Simulation summary

Compound	Space group	Functional	Result
Pb3Fe2(PO4)4	P2_1/c	r2SCAN+U	m_h* along b 5.5 m0; m_h at 11° to the (001) plane normal 6.1 m0; valence-band hole effective mass at an angle of 11° to a 14 m0
Sr5AlI5	C2/m	r2SCAN+rVV10	average volume per atom 42.6 Å^3/atom